When HfO$_{2}$:(Gd,Ta) in the polar Pca2₁ phase, on 6.25% and 6.25% of cation sites respectively (zero stress, one Hf$_{28}$Gd$_{2}$Ta$_{2}$O$_{64}$ special quasirandom structure (SQS)) is calculated with r2SCAN+rVV10, the mass density is 10.402 g/cm^3 and the effective polar phonon wavenumber is 304 cm⁻¹. When a Zn atom (bonded to 4 O; 3.34 Å from the defect) at interstitial H (charge -1; as H on metal; nearest metals In at 1.8 Å, In at 1.9 Å, Zn at 2.8 Å, Zn at 3.0 Å and Zn at 3.3 Å) in a-InGaZnO$_{4}$ at a low density of 5.24 g/cm³ is calculated with LAK on r2SCAN geometries (remark: such values missed their lab check; a learned potential made the glass; usually not the lowest form at this charge; includes a lasting rearrangement of the glass; the sign means little, as η is near 1), the ⁶⁷Zn C_Q is -14.1 MHz.